r2SCAN predicts that an O atom (bonded to 2 Ga and 1 Zn; 3.49 Å from the defect) at an O vacancy (charge +2; the missing O was bonded to 2 In and 2 Ga; nearest metals In at 2.2 Å, In at 2.5 Å, Ga at 2.5 Å, Ga at 2.6 Å and In at 3.0 Å) in In-Ga-Zn oxide (amorphous, 2:1:1 metal atomic ratio) (remark: such values missed their lab check; a learned potential made the glass; includes a lasting rearrangement of the glass) has a ¹⁷O quadrupole coupling constant (C_Q) of 3.94 MHz and a quadrupolar asymmetry parameter η_Q of 0.86.
r2SCAN gives an O atom (bonded to 2 In and 1 Zn; 3.05 Å from the defect) at an O vacancy holding one H (charge -1; as H on metal; the missing O was bonded to 1 In and 2 Ga; nearest metals Ga at 1.7 Å, Ga at 1.8 Å, In at 2.5 Å, Ga at 3.4 Å and Zn at 3.4 Å) in amorphous InGaZnO4 generated with a cooling rate of 270 K/ps (remark: such values missed their lab check; a learned potential made the glass; metals trap two of the electrons, and in HSE06 such forms are almost never as stable as charge +1; includes a lasting rearrangement of the glass) a ¹⁷O quadrupole coupling constant (C_Q) of 5.63 MHz and a quadrupolar asymmetry parameter η_Q of 0.27.
HSE06 on r²SCAN geometries gives an O atom (bonded to 3 In and 1 Zn at 2.04 to 2.33 Å) in In-Ga-Zn oxide (amorphous, 2:1:2 metal atomic ratio) (melt-quench model no. 4, without defects) (remark: such values missed their lab check; a learned potential made the glass) a ¹⁷O quadrupole coupling constant (C_Q) of 3.72 MHz.
HSE06 on r²SCAN geometries predicts that an O atom (bonded to 2 In and 2 Zn; 3.17 Å from the defect) at an O vacancy (charge +2; the missing O was bonded to 1 In, 1 Ga and 2 Zn; nearest metals Zn at 2.3 Å, Zn at 2.3 Å, Ga at 2.9 Å, Ga at 3.2 Å and In at 3.7 Å) in In-Ga-Zn oxide (amorphous, 4:2:3 metal atomic ratio) (remark: such values missed their lab check; a learned potential made the glass; includes a lasting rearrangement of the glass) has a ¹⁷O quadrupole coupling constant (C_Q) of 2.82 MHz.
LAK on r²SCAN geometries predicts that an O atom (bonded to 2 In, 1 Ga and 1 Zn; to 1 In, 1 Ga and 1 Zn without the defect; 3.31 Å from the defect) at interstitial H (charge -1; as a hydroxyl; nearest metals Zn at 2.5 Å, In at 2.7 Å, Zn at 2.7 Å, In at 3.0 Å and Ga at 3.1 Å) in amorphous In-Ga-Zn oxide (In:Ga:Zn = 2:2:1) (remark: such values missed their lab check; a learned potential made the glass; metals trap two of the electrons, and in HSE06 such forms are almost never as stable as charge +1; the sign means little, as η is near 1) has a ¹⁷O quadrupole coupling constant (C_Q) of 3.58 MHz.
LAK on r²SCAN geometries gives an O atom (bonded to 1 In and 2 Ga; 3.81 Å from the defect) at interstitial H (charge +1; as a hydroxyl; nearest metals Zn at 2.5 Å, Zn at 2.5 Å, Zn at 2.5 Å, Ga at 3.2 Å and Ga at 3.2 Å) in In-Ga-Zn oxide (amorphous, 1:2:1 metal atomic ratio) (remark: such values missed their lab check; a learned potential made the glass) a ¹⁷O quadrupole coupling constant (C_Q) of 5.27 MHz.
LAK on r²SCAN geometries predicts that an O atom (bonded to 3 In and 2 Zn at 2.07 to 2.57 Å) in amorphous In-Zn mixed oxide with a molar In-to-Zn ratio of 1:3 (melt-quench model no. 1, without defects) (remark: such values missed their lab check; a learned potential made the glass; the sign means little, as η is near 1) has a ¹⁷O quadrupole coupling constant (C_Q) of -1.66 MHz.
HSE06 on r²SCAN geometries gives an O atom (bonded to 1 In, 1 Ga and 1 Zn; 3.78 Å from the defect) at interstitial H (charge -1; as a hydroxyl; nearest metals Zn at 2.4 Å, Zn at 2.4 Å, Ga at 3.1 Å, In at 3.4 Å and Ga at 3.4 Å) in In-Ga-Zn oxide (amorphous, 1:1:4 metal atomic ratio) (remark: such values missed their lab check; a learned potential made the glass; metals trap two of the electrons, and in HSE06 such forms are almost never as stable as charge +1) a ¹⁷O quadrupole coupling constant (C_Q) of 5.33 MHz.
LAK on r²SCAN geometries predicts that an O atom (bonded to 1 In and 3 Zn; 2.49 Å from the defect) at an O vacancy (charge +2; the missing O was bonded to 1 In and 3 Zn; nearest metals Zn at 2.0 Å, Zn at 2.0 Å, Zn at 2.3 Å, In at 2.7 Å and In at 3.3 Å) in amorphous In-Zn oxide (In:Zn = 2:1) (remark: such values missed their lab check; a learned potential made the glass) has a ¹⁷O quadrupole coupling constant (C_Q) of 2.42 MHz.
r2SCAN gives an O atom (bonded to 3 In and 1 Zn; 3.06 Å from the defect) at interstitial H (charge -1; as a hydroxyl; nearest metals Zn at 2.6 Å, Ga at 2.6 Å, In at 2.8 Å, Ga at 2.9 Å and Zn at 3.3 Å) in In-Ga-Zn oxide (amorphous, 3:2:1 metal atomic ratio) (remark: such values missed their lab check; a learned potential made the glass; metals trap two of the electrons, and in HSE06 such forms are almost never as stable as charge +1; includes a lasting rearrangement of the glass) a ¹⁷O quadrupole coupling constant (C_Q) of 1.67 MHz and a quadrupolar asymmetry parameter η_Q of 0.82.
r²SCAN with semicore states predicts that an O atom (bonded to 2 In, 1 Ga and 1 Zn at 1.85 to 2.31 Å) in In-Ga-Zn oxide (amorphous, 1:1:2 metal atomic ratio) (melt-quench model no. 1, without defects) (remark: such values missed their lab check; a learned potential made the glass) has a ¹⁷O quadrupole coupling constant (C_Q) of -2.84 MHz.
LAK on r²SCAN geometries predicts that an O atom (bonded to 1 In, 1 Ga and 2 Zn; 3.09 Å from the defect) at an O vacancy (charge +2; the missing O was bonded to 1 In and 2 Zn; nearest metals In at 2.3 Å, Zn at 2.6 Å, Zn at 2.9 Å, Zn at 2.9 Å and Zn at 3.1 Å) in In-Ga-Zn oxide (amorphous, 1:3:6 metal atomic ratio) (remark: such values missed their lab check; a learned potential made the glass) has a ¹⁷O quadrupole coupling constant (C_Q) of -3.14 MHz.
HSE06 on r²SCAN geometries gives an O atom (bonded to 3 Ga; 3.21 Å from the defect) at an O vacancy (charge 0; the missing O was bonded to 3 Ga; nearest metals Ga at 1.6 Å, Ga at 1.6 Å, Ga at 2.3 Å, Ga at 3.3 Å and Ga at 3.7 Å) in amorphous Ga-Zn mixed oxide with a molar Ga-to-Zn ratio of 5:1 (remark: such values missed their lab check; a learned potential made the glass) a ¹⁷O quadrupole coupling constant (C_Q) of 4.57 MHz.
HSE06 on r²SCAN geometries predicts that an O atom (bonded to 3 Ga; 2.44 Å from the defect) at an O vacancy holding one H (charge +1; as H on metal; the missing O was bonded to 2 In and 2 Ga; nearest metals Ga at 1.8 Å, Ga at 2.2 Å, In at 2.3 Å, In at 2.7 Å and Ga at 3.5 Å) in amorphous In-Ga mixed oxide with a molar In-to-Ga ratio of 1:2 (remark: such values missed their lab check; a learned potential made the glass; includes a lasting rearrangement of the glass) has a ¹⁷O quadrupole coupling constant (C_Q) of 3.40 MHz.
r2SCAN gives an O atom (bonded to 1 In and 2 Zn; 3.59 Å from the defect) at an O vacancy (charge +2; the missing O was bonded to 2 In and 2 Zn; nearest metals In at 2.2 Å, Zn at 2.3 Å, Zn at 2.4 Å, In at 2.6 Å and Zn at 3.4 Å) in amorphous In-Zn mixed oxide with a molar In-to-Zn ratio of 1:2 (remark: such values missed their lab check; a learned potential made the glass; includes a lasting rearrangement of the glass) a ¹⁷O quadrupole coupling constant (C_Q) of 5.02 MHz and a quadrupolar asymmetry parameter η_Q of 0.13.
HSE06 on r²SCAN geometries predicts that an O atom (bonded to 3 In and 1 Zn; 2.37 Å from the defect) at interstitial H (charge +1; as a hydroxyl; nearest metals In at 2.4 Å, In at 2.5 Å, In at 2.6 Å, In at 2.8 Å and In at 3.3 Å) in amorphous In-Zn mixed oxide with a molar In-to-Zn ratio of 5:1 (remark: such values missed their lab check; a learned potential made the glass) has a ¹⁷O quadrupole coupling constant (C_Q) of -2.98 MHz.
LAK on r²SCAN geometries gives an O atom (bonded to 2 In and 2 Zn at 1.97 to 2.30 Å) in amorphous In-Zn mixed oxide with a molar In-to-Zn ratio of 1:1 (melt-quench model no. 4, without defects) (remark: such values missed their lab check; a learned potential made the glass) a ¹⁷O quadrupole coupling constant (C_Q) of 1.95 MHz.
HSE06 on r²SCAN geometries predicts that an O atom (bonded to 4 In; 3.62 Å from the defect) at interstitial H (charge +1; as a hydroxyl; nearest metals In at 2.5 Å, In at 2.6 Å, In at 2.9 Å, In at 3.1 Å and In at 3.3 Å) in amorphous-phase In2O3 (remark: such values missed their lab check; a learned potential made the glass; the structure isn't a minimum in HSE06) has a ¹⁷O quadrupole coupling constant (C_Q) of -1.97 MHz.
r2SCAN gives an O atom (bonded to 1 In and 2 Ga; 3.63 Å from the defect) at interstitial H (charge -1; as H on metal; nearest metals In at 1.8 Å, Ga at 2.7 Å, In at 2.8 Å, Ga at 2.9 Å and Ga at 3.1 Å) in amorphous In-Ga mixed oxide with a molar In-to-Ga ratio of 1:1 (remark: such values missed their lab check; a learned potential made the glass; usually not the lowest form at this charge) a ¹⁷O quadrupole coupling constant (C_Q) of 5.20 MHz and a quadrupolar asymmetry parameter η_Q of 0.48.
r2SCAN predicts that an O atom (bonded to 2 Ga and 1 Zn; 3.95 Å from the defect) at interstitial H (charge -1; as H on metal; nearest metals Ga at 1.6 Å, Zn at 1.7 Å, Ga at 2.5 Å, Ga at 3.0 Å and In at 3.0 Å) in In-Ga-Zn oxide (amorphous, 2:3:1 metal atomic ratio) (remark: such values missed their lab check; a learned potential made the glass; usually not the lowest form at this charge; includes a lasting rearrangement of the glass) has a ¹⁷O quadrupole coupling constant (C_Q) of 5.60 MHz and a quadrupolar asymmetry parameter η_Q of 0.57.
HSE06 on r²SCAN geometries predicts that an O atom (bonded to 1 Ga and 3 Zn at 1.87 to 2.06 Å) (the lower in coupling of 2 such) in amorphous Ga-Zn mixed oxide with a molar Ga-to-Zn ratio of 1:5 (melt-quench model no. 1, without defects) (remark: such values missed their lab check; a learned potential made the glass) has a ¹⁷O quadrupole coupling constant (C_Q) of -2.10 MHz.
LAK on r²SCAN geometries predicts that an O atom (bonded to 3 Ga; 3.24 Å from the defect) at an O vacancy (charge 0; the missing O was bonded to 3 Ga; nearest metals Ga at 1.5 Å, Ga at 1.7 Å, Ga at 2.2 Å, Ga at 3.3 Å and Ga at 3.5 Å) in amorphous-phase Ga2O3 (remark: such values missed their lab check; a learned potential made the glass) has a ¹⁷O quadrupole coupling constant (C_Q) of 6.23 MHz.
LAK on r²SCAN geometries predicts that an O atom (bonded to 1 In and 2 Ga at 1.84 to 2.16 Å) in amorphous In-Ga-Zn oxide (In:Ga:Zn = 1:3:2) (defect-free, quenched sample 4) (remark: such values missed their lab check; a learned potential made the glass) has a ¹⁷O quadrupole coupling constant (C_Q) of 5.08 MHz.
HSE06 on r²SCAN geometries gives an O atom (bonded to 1 In and 2 Ga at 1.83 to 2.17 Å) in amorphous In-Ga mixed oxide with a molar In-to-Ga ratio of 2:1 (melt-quench model no. 1, without defects) (remark: such values missed their lab check; a learned potential made the glass) a ¹⁷O quadrupole coupling constant (C_Q) of 6.06 MHz.